Relaxed structures from a DFT study of Bi on Hf's site in HfZrO4 (P21)

They can include metastable forms and reference structures, such as a clean host or a free molecule. Learned potentials proposed many of the starting structures, and made any amorphous part.

A periodic cell (BiHf15O64Zr16, charge +1), relaxed in r2SCAN with forces of up to 0.10 eV/Å left:
96
Lattice="-0.0046 0 10.5321 10.0993 0 5.2652 -0.0023 10.1551 5.266" pbc="T T T"
O 2.147 0.705 1.967
Zr 1.173 2.58 2.492
Zr 3.904 0.004 2.82
O 2.898 3.248 3.338
O 0.171 1.282 3.869
O 5.242 1.278 3.87
O 0.179 6.36 3.861
O 0.199 3.826 4.062
O 2.846 0.746 4.557
O 7.907 0.744 4.562
O 2.855 5.819 4.558
Hf 3.877 2.548 5.096
Hf 1.17 0.008 5.44
Hf 6.234 0.013 5.432
Hf 1.173 5.095 5.436
O 2.2 3.29 5.961
O 7.242 3.279 5.967
O 2.205 8.289 5.975
O 4.854 1.274 6.458
O 9.885 1.291 6.477
O 4.86 6.353 6.462
O 4.865 3.811 6.67
O 2.154 0.719 7.194
O 7.198 0.706 7.195
O 2.15 5.784 7.196
O 7.209 5.796 7.184
Zr 1.185 2.569 7.718
Zr 6.229 2.55 7.738
Zr 6.237 7.627 7.724
Zr 1.184 7.598 7.786
Zr 8.892 0.016 8.101
Zr 3.868 5.089 8.06
Zr 8.916 5.092 8.055
O 7.943 3.249 8.604
O 2.886 3.255 8.621
O 2.899 8.324 8.608
O 7.958 8.317 8.602
O 0.165 1.287 9.101
O 5.195 1.277 9.13
O 0.175 6.344 9.138
O 5.232 6.356 9.126
O 0.186 3.816 9.325
O 5.248 3.823 9.328
O 0.191 8.89 9.348
O 5.253 8.898 9.322
O 2.905 0.721 9.84
O 7.877 0.755 9.834
O 2.844 5.822 9.83
O 7.896 5.812 9.83
Hf 3.889 2.584 10.374
Hf 8.921 2.558 10.364
Hf 3.882 7.617 10.358
Hf 8.89 7.586 10.37
Hf 6.199 0.013 10.697
Hf 1.17 5.07 10.694
Hf 6.216 5.087 10.701
O 2.185 3.259 11.232
O 7.24 3.287 11.233
O 2.212 8.367 11.236
O 7.242 8.357 11.228
O 4.839 1.288 11.741
O 9.893 1.278 11.725
O 4.848 6.355 11.735
O 9.897 6.356 11.741
O 4.855 3.82 11.923
O 9.912 3.819 11.924
O 4.87 8.885 11.923
O 9.912 8.881 11.948
O 2.15 5.775 12.449
O 7.203 5.793 12.448
O 7.181 0.713 12.453
Zr 6.22 2.559 12.996
Zr 1.194 7.609 12.981
Zr 6.236 7.626 12.997
Zr 8.887 0.019 13.299
Zr 3.863 5.09 13.332
Zr 8.908 5.089 13.325
Zr 3.873 10.151 13.282
O 7.935 3.249 13.87
O 2.881 8.335 13.883
O 7.954 8.321 13.869
O 5.233 6.353 14.394
O 5.24 3.817 14.592
O 0.169 8.888 14.592
O 5.253 8.892 14.578
O 7.893 5.817 15.095
Hf 8.903 2.562 15.611
Hf 3.905 7.606 15.608
Hf 8.918 7.616 15.64
Hf 6.221 5.076 15.967
Bi 1.181 10.125 15.987
O 7.247 8.374 16.496
O 9.905 6.348 16.991
O 9.904 3.811 17.198
O 4.856 8.895 17.186
O 9.922 8.887 17.21

A periodic cell (BiHf15O64Zr16, charge -1), relaxed in r2SCAN:
96
Lattice="-0.0046 0 10.5321 10.0993 0 5.2652 -0.0023 10.1551 5.266" pbc="T T T"
O 2.212 0.795 2.049
Zr 1.162 2.572 2.479
Zr 3.884 0.027 2.825
O 2.889 3.268 3.359
O 0.211 1.279 3.894
O 5.245 1.294 3.876
O 0.187 6.321 3.87
O 0.187 3.813 4.074
O 2.888 0.736 4.626
O 7.887 0.736 4.575
O 2.861 5.805 4.571
Hf 3.874 2.556 5.101
Hf 1.176 0.014 5.434
Hf 6.224 0.005 5.437
Hf 1.171 5.084 5.437
O 2.187 3.269 5.952
O 7.247 3.286 5.954
O 2.227 8.14 6.035
O 4.854 1.291 6.475
O 4.84 6.35 6.463
O 9.766 1.37 6.592
O 4.862 3.82 6.666
O 2.139 0.703 7.224
O 7.17 0.667 7.203
O 2.112 5.705 7.231
O 7.193 5.785 7.193
Zr 1.176 2.565 7.726
Zr 6.248 2.561 7.725
Zr 6.2 7.636 7.727
Zr 1.163 7.598 7.756
Zr 3.904 0.045 8.053
Zr 8.925 0.028 8.072
Zr 3.856 5.091 8.067
Zr 8.912 5.092 8.062
O 7.955 3.241 8.601
O 2.898 3.261 8.607
O 2.871 8.345 8.635
O 7.861 8.325 8.619
O 0.044 1.359 9.01
O 5.338 1.31 9.133
O 0.161 6.352 9.149
O 5.22 6.37 9.136
O 0.195 3.832 9.338
O 5.258 3.846 9.321
O 0.19 8.898 9.334
O 5.23 8.903 9.333
O 7.92 0.732 9.846
O 3.068 0.814 9.789
O 2.844 5.831 9.84
O 7.89 5.809 9.831
Hf 8.928 2.542 10.37
Hf 3.906 2.586 10.362
Hf 3.864 7.635 10.366
Hf 8.902 7.602 10.362
Hf 6.21 0.03 10.689
Hf 1.161 5.095 10.707
Hf 6.213 5.102 10.707
O 2.199 3.284 11.227
O 7.243 3.293 11.225
O 7.216 8.337 11.218
O 2.186 8.353 11.248
O 4.869 1.308 11.742
O 9.906 1.272 11.703
O 9.884 6.318 11.729
O 4.837 6.36 11.736
O 4.872 3.837 11.94
O 9.899 3.802 11.934
O 4.85 8.889 11.923
O 9.828 8.802 11.989
O 7.191 0.732 12.445
O 2.143 5.787 12.463
O 7.199 5.796 12.456
Zr 6.223 2.569 13
Zr 1.155 7.64 12.992
Zr 6.228 7.642 12.992
Zr 8.884 0 13.293
Zr 3.85 5.091 13.334
Zr 8.905 5.089 13.335
O 7.913 3.283 13.881
O 7.916 8.319 13.893
O 2.849 8.374 13.918
O 5.229 6.36 14.392
O 0.074 8.799 14.471
O 5.237 3.827 14.598
O 5.248 8.91 14.575
O 7.887 5.826 15.106
Hf 8.921 2.54 15.622
Hf 3.893 7.611 15.606
Hf 8.907 7.643 15.626
Bi 1.235 10.128 15.93
Hf 6.217 5.083 15.966
O 7.228 8.374 16.502
O 9.887 6.376 17.004
O 9.922 3.862 17.193
O 4.839 8.911 17.184
O 9.891 8.903 17.16

A periodic cell (BiHf15O64Zr16, atomic moments summing to 0.9 μB), relaxed in r2SCAN with forces of up to 0.15 eV/Å left:
96
Lattice="-0.0046 0 10.5321 10.0993 0 5.2652 -0.0023 10.1551 5.266" pbc="T T T"
O 2.184 0.747 2.023
Zr 1.17 2.576 2.483
Zr 3.902 0.015 2.819
O 2.899 3.252 3.343
O 0.194 1.28 3.88
O 5.249 1.285 3.872
O 0.188 6.339 3.861
O 0.198 3.818 4.063
O 2.873 0.739 4.592
O 7.899 0.738 4.564
O 2.865 5.805 4.562
Hf 3.88 2.552 5.095
Hf 1.177 0.011 5.433
Hf 6.233 0.008 5.431
Hf 1.176 5.09 5.432
O 2.197 3.279 5.95
O 7.25 3.281 5.955
O 2.221 8.191 6.003
O 4.857 1.28 6.462
O 9.821 1.333 6.54
O 4.854 6.348 6.459
O 4.868 3.813 6.664
O 2.151 0.709 7.209
O 7.187 0.688 7.196
O 2.134 5.736 7.213
O 7.206 5.788 7.183
Zr 1.183 2.567 7.717
Zr 6.245 2.554 7.725
Zr 6.222 7.628 7.72
Zr 1.18 7.594 7.77
Zr 3.894 0.014 8.025
Zr 8.914 0.022 8.082
Zr 3.868 5.086 8.06
Zr 8.918 5.092 8.055
O 7.953 3.245 8.598
O 2.896 3.253 8.611
O 2.891 8.33 8.619
O 7.916 8.313 8.605
O 0.095 1.333 9.037
O 5.27 1.291 9.125
O 0.172 6.347 9.142
O 5.231 6.361 9.127
O 0.195 3.826 9.326
O 5.259 3.832 9.32
O 0.197 8.893 9.338
O 5.25 8.897 9.324
O 7.9 0.745 9.835
O 3.022 0.76 9.813
O 2.849 5.824 9.833
O 7.898 5.808 9.827
Hf 8.928 2.549 10.362
Hf 3.904 2.587 10.367
Hf 3.879 7.623 10.359
Hf 8.9 7.591 10.365
Hf 6.207 0.02 10.689
Hf 1.17 5.081 10.696
Hf 6.22 5.093 10.7
O 2.195 3.266 11.225
O 7.244 3.287 11.224
O 7.236 8.348 11.219
O 2.206 8.36 11.239
O 4.86 1.297 11.739
O 9.903 1.273 11.706
O 9.893 6.333 11.733
O 4.848 6.355 11.731
O 4.868 3.829 11.927
O 9.908 3.81 11.924
O 4.867 8.883 11.918
O 9.874 8.836 11.971
O 7.188 0.72 12.444
O 7.206 5.792 12.447
O 2.151 5.779 12.452
Zr 6.226 2.562 12.994
Zr 1.179 7.623 12.983
Zr 6.238 7.63 12.992
Zr 8.889 0.01 13.29
Zr 3.86 5.088 13.329
Zr 8.911 5.088 13.328
O 7.926 3.268 13.872
O 7.942 8.32 13.876
O 2.871 8.35 13.896
O 5.236 6.353 14.387
O 0.118 8.837 14.519
O 5.243 3.82 14.591
O 5.259 8.897 14.571
O 7.893 5.824 15.096
Hf 8.92 2.549 15.611
Hf 3.906 7.605 15.602
Hf 8.917 7.629 15.63
Hf 6.224 5.077 15.962
Bi 1.22 10.123 15.953
O 7.24 8.372 16.493
O 9.9 6.361 16.993
O 9.918 3.839 17.191
O 4.851 8.902 17.18
O 9.91 8.893 17.18

A periodic cell (BiHf31O128Zr32, charge +1), relaxed in r2SCAN:
192
Lattice="10.1016 -10.1551 -0.0009 -10.1016 -10.1551 0.0009 -10.097 0 -10.5312" pbc="T T T"
Hf -13.973 -15.231 -10.361
Hf -8.926 -15.226 -10.362
Hf -13.978 -10.148 -10.36
Hf -8.925 -10.149 -10.359
Hf -3.875 -10.143 -10.362
Hf -13.98 -5.067 -10.354
Hf -8.923 -5.069 -10.361
Bi -19.012 -10.185 -10.342
O -7.905 -17.046 -9.827
O -12.95 -11.951 -9.833
O -7.896 -11.951 -9.83
O -2.85 -11.952 -9.828
O -12.951 -6.87 -9.828
O -7.897 -6.868 -9.832
O -2.852 -6.872 -9.831
O -7.886 -1.863 -9.819
O -10.294 -13.957 -9.331
O -5.245 -13.95 -9.325
O -15.348 -8.871 -9.321
O -10.297 -8.876 -9.33
O -5.241 -8.876 -9.331
O -0.208 -8.859 -9.322
O -10.298 -3.801 -9.318
O -5.239 -3.803 -9.335
O -10.289 -16.495 -9.126
O -5.233 -16.489 -9.131
O -15.335 -11.419 -9.135
O -10.28 -11.418 -9.124
O -5.228 -11.413 -9.128
O -0.18 -11.43 -9.113
O -10.279 -6.338 -9.128
O -5.229 -6.34 -9.125
O -7.946 -19.603 -8.565
O -12.994 -14.524 -8.608
O -7.947 -14.533 -8.607
O -2.89 -14.516 -8.61
O -12.998 -9.449 -8.606
O -7.942 -9.444 -8.607
O -2.887 -9.445 -8.606
O -7.944 -4.373 -8.599
Zr -13.96 -12.686 -8.065
Zr -8.915 -12.682 -8.063
Zr -3.871 -12.678 -8.06
Zr -13.963 -7.604 -8.063
Zr -8.915 -7.602 -8.063
Zr -3.867 -7.603 -8.059
Zr -8.925 -17.725 -8.044
Zr -8.911 -2.561 -8.011
Zr -11.287 -15.215 -7.729
Zr -6.233 -15.214 -7.729
Zr -16.293 -10.153 -7.714
Zr -11.282 -10.143 -7.731
Zr -6.234 -10.142 -7.732
Zr -1.202 -10.139 -7.696
Zr -11.288 -5.073 -7.73
Zr -6.226 -5.067 -7.729
O -7.207 -17.06 -7.191
O -12.255 -11.988 -7.187
O -7.202 -11.988 -7.189
O -2.148 -11.982 -7.189
O -12.255 -6.909 -7.188
O -7.202 -6.907 -7.185
O -2.153 -6.908 -7.186
O -7.2 -1.832 -7.19
O -9.918 -13.956 -6.668
O -4.866 -13.956 -6.669
O -14.96 -8.881 -6.661
O -9.917 -8.88 -6.667
O -4.866 -8.879 -6.668
O 0.179 -8.873 -6.668
O -9.922 -3.812 -6.655
O -4.866 -3.801 -6.666
O -9.903 -16.491 -6.466
O -4.855 -16.495 -6.468
O -14.953 -11.414 -6.468
O -9.902 -11.416 -6.459
O -4.849 -11.418 -6.466
O 0.197 -11.423 -6.456
O -9.903 -6.34 -6.462
O -4.852 -6.339 -6.462
O -7.248 -14.488 -5.967
O -2.201 -14.489 -5.965
O -12.299 -9.413 -5.962
O -7.25 -9.414 -5.959
O -2.202 -9.409 -5.957
O 2.85 -9.411 -5.982
O -7.257 -4.327 -5.966
O -2.2 -4.333 -5.963
Hf -6.223 -17.765 -5.435
Hf -11.271 -12.688 -5.433
Hf -6.218 -12.692 -5.439
Hf -1.172 -12.693 -5.424
Hf -11.273 -7.611 -5.434
Hf -6.221 -7.612 -5.436
Hf -1.171 -7.605 -5.428
Hf -6.221 -2.536 -5.429
Hf -8.924 -15.228 -5.1
Hf -3.876 -15.23 -5.097
Hf 1.176 -10.15 -5.092
Hf -13.976 -10.147 -5.093
Hf -8.928 -10.149 -5.093
Hf -3.88 -10.15 -5.095
Hf -8.927 -5.075 -5.089
Hf -3.875 -5.074 -5.09
O -2.851 -17.03 -4.566
O 2.204 -11.95 -4.566
O -7.888 -11.947 -4.56
O -2.846 -11.948 -4.567
O -7.897 -6.872 -4.561
O -2.849 -6.874 -4.559
O 2.202 -6.875 -4.57
O -2.841 -1.786 -4.558
O -5.243 -13.958 -4.066
O -0.193 -13.954 -4.06
O -10.297 -8.877 -4.064
O -5.247 -8.884 -4.067
O -0.197 -8.878 -4.065
O 4.851 -8.876 -4.067
O -5.244 -3.8 -4.061
O -0.188 -3.803 -4.071
O -5.236 -16.497 -3.866
O -0.179 -16.494 -3.861
O -5.228 -11.424 -3.867
O -0.179 -11.417 -3.858
O 4.874 -11.419 -3.864
O -5.233 -6.344 -3.856
O -0.179 -6.34 -3.865
O -10.275 -11.421 -3.849
O -2.903 -19.594 -3.343
O -7.942 -14.523 -3.347
O -2.889 -14.524 -3.344
O 2.159 -14.526 -3.338
O -2.902 -9.45 -3.336
O -7.942 -9.446 -3.328
O 2.158 -9.447 -3.346
O -2.891 -4.366 -3.34
Zr -3.878 -17.754 -2.8
Zr -8.902 -12.699 -2.814
Zr -3.854 -12.687 -2.802
Zr 1.187 -12.68 -2.794
Zr -8.908 -7.592 -2.805
Zr -3.869 -7.608 -2.792
Zr 1.184 -7.606 -2.797
Zr -3.866 -2.526 -2.797
Zr -6.232 -15.225 -2.469
Zr -1.178 -15.214 -2.467
Zr -6.222 -10.162 -2.503
Zr -11.309 -10.137 -2.488
Zr -1.184 -10.142 -2.465
Zr 3.869 -10.143 -2.466
Zr -6.234 -5.064 -2.463
Zr -1.18 -5.069 -2.474
O -2.16 -17.059 -1.926
O -7.216 -11.976 -1.911
O -2.149 -11.989 -1.925
O 2.9 -11.986 -1.922
O -7.206 -6.909 -1.905
O -2.156 -6.907 -1.924
O 2.896 -6.909 -1.927
O -2.141 -1.835 -1.92
O -4.865 -13.959 -1.404
O 0.186 -13.955 -1.399
O -9.935 -8.868 -1.426
O -4.903 -8.879 -1.395
O 0.179 -8.877 -1.402
O 5.233 -8.878 -1.403
O -4.867 -3.799 -1.4
O 0.177 -3.794 -1.406
O -4.856 -16.493 -1.201
O 0.194 -16.492 -1.2
O -9.929 -11.426 -1.203
O -4.844 -11.421 -1.213
O 0.197 -11.415 -1.197
O 5.254 -11.415 -1.199
O -4.85 -6.334 -1.192
O 0.197 -6.335 -1.199
O -2.199 -14.492 -0.699
O 2.853 -14.494 -0.693
O -7.193 -9.43 -0.688
O -2.211 -9.407 -0.701
O 2.849 -9.412 -0.701
O 7.902 -9.407 -0.703
O -2.203 -4.341 -0.697
O 2.853 -4.336 -0.706
Hf -1.195 -17.745 -0.185
Hf -6.189 -12.705 -0.189
Hf -1.171 -12.687 -0.167
Hf 3.878 -12.686 -0.168
Hf -1.174 -7.608 -0.168
Hf 3.875 -7.611 -0.169
Hf -1.21 -2.572 -0.156
Hf -6.206 -7.572 -0.147

A periodic cell (BiHf31O128Zr32, charge -1), relaxed in r2SCAN:
192
Lattice="10.1016 -10.1551 -0.0009 -10.1016 -10.1551 0.0009 -10.097 0 -10.5312" pbc="T T T"
Hf -13.967 -15.239 -10.361
Hf -8.923 -15.223 -10.361
Bi -18.952 -10.186 -10.399
Hf -3.876 -10.16 -10.359
Hf -13.968 -10.137 -10.369
Hf -8.92 -10.149 -10.362
Hf -13.975 -5.061 -10.355
Hf -8.917 -5.086 -10.362
O -7.885 -17.03 -9.835
O -7.899 -11.951 -9.832
O -2.873 -11.977 -9.84
O -12.948 -11.95 -9.833
O -12.941 -6.867 -9.835
O -7.896 -6.897 -9.84
O -2.846 -6.878 -9.831
O -7.862 -2.012 -9.769
O -5.247 -13.952 -9.33
O -10.29 -13.938 -9.331
O -15.307 -8.853 -9.328
O -10.284 -8.882 -9.332
O -5.249 -8.88 -9.332
O -10.301 -3.845 -9.336
O -5.236 -3.81 -9.335
O -0.33 -8.79 -9.199
O -10.264 -16.453 -9.134
O -5.214 -16.478 -9.12
O -0.255 -11.512 -9.07
O -15.333 -11.41 -9.141
O -10.279 -11.413 -9.132
O -5.243 -11.42 -9.124
O -10.279 -6.362 -9.129
O -5.223 -6.348 -9.125
O -12.989 -14.521 -8.61
O -7.937 -14.516 -8.605
O -2.89 -14.523 -8.604
O -7.94 -9.454 -8.604
O -2.932 -9.489 -8.583
O -12.98 -9.442 -8.611
O -7.968 -4.452 -8.573
O -7.875 -19.514 -8.488
Zr -8.928 -17.741 -8.053
Zr -13.969 -12.68 -8.071
Zr -8.914 -12.676 -8.065
Zr -3.865 -12.675 -8.061
Zr -13.961 -7.599 -8.066
Zr -8.906 -7.605 -8.066
Zr -3.853 -7.619 -8.064
Zr -8.921 -2.566 -8.046
Zr -11.28 -15.215 -7.735
Zr -6.233 -15.217 -7.723
Zr -16.309 -10.137 -7.713
Zr -11.276 -10.142 -7.738
Zr -6.226 -10.14 -7.731
Zr -1.169 -10.135 -7.729
Zr -11.281 -5.077 -7.739
Zr -6.227 -5.077 -7.733
O -7.21 -17.033 -7.164
O -12.253 -11.987 -7.197
O -7.204 -11.981 -7.183
O -2.178 -11.988 -7.163
O -12.246 -6.914 -7.196
O -7.188 -6.924 -7.191
O -2.148 -6.904 -7.193
O -7.213 -1.813 -7.169
O -9.916 -13.954 -6.669
O -4.867 -13.954 -6.666
O -14.953 -8.872 -6.659
O -9.914 -8.88 -6.685
O -4.865 -8.877 -6.663
O -9.928 -3.817 -6.658
O -4.868 -3.801 -6.673
O 0.215 -8.879 -6.626
O -9.905 -16.487 -6.461
O -4.844 -16.491 -6.464
O -14.941 -11.42 -6.465
O -9.895 -11.416 -6.478
O -4.855 -11.413 -6.463
O 0.194 -11.421 -6.452
O -9.896 -6.345 -6.466
O -4.846 -6.342 -6.465
O -7.251 -14.476 -5.958
O -2.199 -14.498 -5.966
O -12.299 -9.416 -5.969
O -7.244 -9.41 -5.96
O -2.195 -9.399 -5.968
O -7.253 -4.33 -5.966
O -2.201 -4.325 -5.968
O 2.888 -9.421 -5.914
Hf -6.222 -17.761 -5.43
Hf -11.274 -12.681 -5.444
Hf -6.217 -12.684 -5.432
Hf -1.173 -12.69 -5.436
Hf -11.271 -7.613 -5.441
Hf -6.217 -7.609 -5.436
Hf -1.158 -7.612 -5.435
Hf -6.227 -2.529 -5.442
Hf -8.922 -15.225 -5.091
Hf -3.872 -15.227 -5.096
Hf -3.864 -10.151 -5.102
Hf -13.98 -10.143 -5.094
Hf -8.922 -10.15 -5.101
Hf 1.183 -10.149 -5.092
Hf -8.929 -5.07 -5.096
Hf -3.874 -5.067 -5.101
O -2.846 -17.03 -4.569
O 2.201 -11.959 -4.56
O -7.893 -11.948 -4.556
O -2.84 -11.946 -4.56
O -7.897 -6.866 -4.579
O -2.834 -6.862 -4.576
O 2.207 -6.867 -4.558
O -2.849 -1.789 -4.57
O -5.244 -13.957 -4.066
O -0.196 -13.955 -4.064
O -10.286 -8.881 -4.111
O -5.232 -8.876 -4.069
O -0.192 -8.875 -4.054
O 4.855 -8.871 -4.058
O -5.252 -3.802 -4.075
O -0.196 -3.8 -4.069
O -5.226 -16.495 -3.863
O -0.184 -16.494 -3.865
O -10.294 -11.418 -3.906
O -5.218 -11.424 -3.871
O -0.178 -11.417 -3.858
O 4.863 -11.412 -3.871
O -5.229 -6.336 -3.87
O -0.173 -6.339 -3.862
O -2.904 -19.59 -3.35
O -2.875 -9.442 -3.357
O -7.942 -14.523 -3.339
O -2.888 -14.521 -3.346
O 2.153 -14.525 -3.344
O 2.15 -9.451 -3.328
O -7.944 -9.446 -3.329
O -2.897 -4.375 -3.344
Zr -3.869 -17.753 -2.794
Zr -8.932 -12.677 -2.804
Zr -3.856 -12.681 -2.804
Zr 1.183 -12.681 -2.798
Zr -8.917 -7.594 -2.812
Zr -3.846 -7.588 -2.811
Zr 1.185 -7.607 -2.793
Zr -3.886 -2.528 -2.803
Zr -6.235 -15.228 -2.471
Zr -1.182 -15.217 -2.459
Zr -11.308 -10.163 -2.499
Zr -6.188 -10.118 -2.479
Zr -1.176 -10.14 -2.466
Zr 3.868 -10.139 -2.468
Zr -6.234 -5.058 -2.473
Zr -1.181 -5.073 -2.47
O -2.184 -17.025 -1.913
O -2.146 -11.987 -1.928
O 2.891 -11.985 -1.924
O -7.237 -11.942 -1.886
O -7.203 -6.881 -1.93
O -2.137 -6.919 -1.927
O 2.903 -6.919 -1.93
O -2.227 -1.834 -1.913
O -10.05 -8.8 -1.528
O -4.862 -13.961 -1.411
O 0.181 -13.951 -1.401
O -4.755 -8.857 -1.415
O 0.193 -8.883 -1.399
O 5.233 -8.878 -1.404
O -4.872 -3.792 -1.402
O 0.192 -3.842 -1.404
O -10.014 -11.516 -1.325
O -4.857 -16.494 -1.198
O 0.2 -16.48 -1.198
O -4.833 -11.412 -1.22
O 0.203 -11.416 -1.199
O 5.225 -11.41 -1.198
O 0.202 -6.356 -1.197
O -4.836 -6.315 -1.21
O -7.025 -9.342 -0.754
O -2.202 -14.479 -0.696
O 2.853 -14.485 -0.701
O -2.168 -9.432 -0.687
O 2.855 -9.415 -0.697
O 7.889 -9.423 -0.691
O -2.201 -4.351 -0.705
O 2.871 -4.366 -0.701
Hf -1.174 -17.774 -0.174
Hf -6.195 -12.711 -0.191
Hf -1.17 -12.681 -0.17
Hf 3.875 -12.687 -0.168
Hf -6.187 -7.575 -0.176
Hf -1.167 -7.619 -0.166
Hf 3.884 -7.615 -0.17
Hf -1.191 -2.559 -0.17

A periodic cell (BiHf31O128Zr32, atomic moments summing to 0.9 μB), relaxed in r2SCAN:
192
Lattice="10.1016 -10.1551 -0.0009 -10.1016 -10.1551 0.0009 -10.097 0 -10.5312" pbc="T T T"
Hf -13.971 -15.235 -10.36
Hf -8.924 -15.224 -10.361
Bi -18.978 -10.185 -10.368
Hf -8.924 -10.151 -10.359
Hf -3.878 -10.153 -10.36
Hf -13.974 -10.145 -10.364
Hf -13.978 -5.064 -10.353
Hf -8.92 -5.077 -10.359
O -7.896 -17.042 -9.833
O -12.95 -11.951 -9.833
O -7.898 -11.952 -9.83
O -2.863 -11.965 -9.834
O -12.947 -6.869 -9.832
O -7.897 -6.883 -9.835
O -2.852 -6.875 -9.829
O -7.877 -1.946 -9.793
O -5.247 -13.951 -9.327
O -10.292 -13.947 -9.331
O -15.326 -8.862 -9.322
O -10.292 -8.882 -9.331
O -5.247 -8.879 -9.331
O -0.27 -8.828 -9.255
O -10.3 -3.825 -9.326
O -5.237 -3.807 -9.331
O -10.275 -16.471 -9.129
O -5.224 -16.484 -9.125
O -0.215 -11.472 -9.092
O -15.336 -11.416 -9.136
O -10.28 -11.418 -9.127
O -5.237 -11.418 -9.125
O -10.279 -6.352 -9.128
O -5.227 -6.345 -9.126
O -12.991 -14.523 -8.608
O -7.942 -14.526 -8.606
O -2.891 -14.521 -8.607
O -7.941 -9.45 -8.605
O -2.913 -9.467 -8.594
O -12.99 -9.447 -8.608
O -7.955 -4.414 -8.583
O -7.912 -19.564 -8.517
Zr -13.963 -12.683 -8.067
Zr -8.915 -12.681 -8.063
Zr -3.869 -12.678 -8.059
Zr -13.962 -7.603 -8.064
Zr -8.913 -7.606 -8.064
Zr -3.861 -7.612 -8.061
Zr -8.928 -17.733 -8.046
Zr -8.914 -2.564 -8.026
Zr -11.283 -15.214 -7.731
Zr -6.233 -15.216 -7.726
Zr -16.298 -10.144 -7.709
Zr -11.281 -10.143 -7.735
Zr -6.232 -10.142 -7.731
Zr -1.185 -10.137 -7.714
Zr -11.285 -5.076 -7.736
Zr -6.227 -5.075 -7.729
O -7.206 -17.049 -7.176
O -12.254 -11.988 -7.191
O -7.204 -11.986 -7.186
O -2.164 -11.986 -7.178
O -12.252 -6.912 -7.192
O -7.197 -6.917 -7.189
O -2.151 -6.907 -7.189
O -7.205 -1.824 -7.178
O -9.916 -13.955 -6.668
O -4.867 -13.956 -6.666
O -14.955 -8.876 -6.656
O -9.916 -8.883 -6.677
O -4.866 -8.88 -6.666
O -9.925 -3.816 -6.656
O -4.867 -3.801 -6.669
O 0.194 -8.874 -6.643
O -9.905 -16.489 -6.461
O -4.85 -16.493 -6.466
O -14.946 -11.418 -6.464
O -9.9 -11.417 -6.469
O -4.853 -11.416 -6.464
O 0.197 -11.421 -6.452
O -9.9 -6.343 -6.465
O -4.849 -6.34 -6.463
O -7.25 -14.484 -5.962
O -2.2 -14.493 -5.967
O -12.3 -9.416 -5.965
O -7.247 -9.412 -5.958
O -2.199 -9.404 -5.961
O -7.255 -4.331 -5.965
O -2.2 -4.331 -5.964
O 2.87 -9.416 -5.943
Hf -6.222 -17.763 -5.43
Hf -11.273 -12.686 -5.438
Hf -6.219 -12.689 -5.436
Hf -1.172 -12.691 -5.43
Hf -11.272 -7.613 -5.439
Hf -6.22 -7.61 -5.437
Hf -1.166 -7.608 -5.429
Hf -6.224 -2.533 -5.434
Hf -8.924 -15.225 -5.093
Hf -3.873 -15.23 -5.096
Hf -8.926 -10.15 -5.098
Hf -3.872 -10.151 -5.098
Hf -13.979 -10.145 -5.092
Hf 1.179 -10.149 -5.09
Hf -8.93 -5.074 -5.092
Hf -3.875 -5.07 -5.094
O -2.849 -17.031 -4.568
O 2.203 -11.954 -4.562
O -7.891 -11.947 -4.559
O -2.843 -11.948 -4.564
O -7.898 -6.87 -4.572
O -2.843 -6.868 -4.566
O 2.203 -6.871 -4.561
O -2.846 -1.788 -4.563
O -5.244 -13.958 -4.066
O -0.195 -13.954 -4.061
O -10.292 -8.881 -4.093
O -5.239 -8.879 -4.069
O -0.195 -8.876 -4.057
O 4.851 -8.874 -4.061
O -5.248 -3.801 -4.067
O -0.194 -3.801 -4.068
O -5.232 -16.495 -3.864
O -0.185 -16.493 -3.864
O -10.285 -11.419 -3.878
O -5.222 -11.427 -3.87
O -0.179 -11.417 -3.857
O 4.867 -11.415 -3.866
O -5.231 -6.341 -3.862
O -0.177 -6.34 -3.861
O -2.908 -19.591 -3.346
O -7.943 -14.524 -3.341
O -2.89 -14.523 -3.345
O 2.154 -14.526 -3.341
O -7.946 -9.448 -3.324
O -2.889 -9.447 -3.345
O 2.153 -9.448 -3.335
O -2.893 -4.371 -3.34
Zr -3.874 -17.752 -2.797
Zr -8.917 -12.686 -2.808
Zr -3.854 -12.685 -2.802
Zr 1.184 -12.68 -2.795
Zr -8.918 -7.591 -2.808
Zr -3.856 -7.598 -2.802
Zr 1.184 -7.607 -2.793
Zr -3.877 -2.529 -2.8
Zr -6.235 -15.228 -2.469
Zr -1.181 -15.215 -2.463
Zr -11.31 -10.145 -2.495
Zr -6.205 -10.142 -2.496
Zr -1.18 -10.142 -2.464
Zr 3.867 -10.142 -2.465
Zr -6.236 -5.063 -2.468
Zr -1.179 -5.071 -2.469
O -2.174 -17.041 -1.919
O -7.227 -11.959 -1.897
O -2.148 -11.989 -1.926
O 2.894 -11.986 -1.922
O -7.205 -6.899 -1.918
O -2.147 -6.913 -1.924
O 2.898 -6.915 -1.927
O -2.182 -1.838 -1.919
O -10.004 -8.826 -1.485
O -4.863 -13.963 -1.408
O 0.183 -13.952 -1.399
O -4.83 -8.868 -1.407
O 0.185 -8.881 -1.399
O 5.231 -8.878 -1.403
O -4.871 -3.797 -1.401
O 0.184 -3.817 -1.403
O -9.973 -11.469 -1.264
O -4.858 -16.495 -1.198
O 0.196 -16.482 -1.198
O -4.837 -11.418 -1.218
O 0.199 -11.416 -1.196
O 5.24 -11.414 -1.199
O -4.841 -6.324 -1.202
O 0.2 -6.345 -1.196
O -2.201 -14.485 -0.696
O 2.852 -14.491 -0.697
O -7.089 -9.395 -0.712
O -2.194 -9.417 -0.695
O 2.85 -9.415 -0.697
O 7.891 -9.416 -0.696
O 2.863 -4.354 -0.703
O -2.203 -4.346 -0.699
Hf -1.183 -17.761 -0.177
Hf -6.191 -12.711 -0.19
Hf -1.172 -12.684 -0.168
Hf 3.876 -12.687 -0.168
Hf -6.194 -7.572 -0.161
Hf -1.17 -7.614 -0.166
Hf 3.877 -7.615 -0.169
Hf -1.201 -2.565 -0.161
